Calculated properties

Q: What does HSEsol give for ZnY3N (space group Pm-3m)?
A: The atomic volume is 21 Å³ per atom.

Q: What does PET-OMAD-S (machine-learned potential) give for CaHfZrIr2 (space group I-4m2)?
A: The atomic volume is 22 Å³ per atom.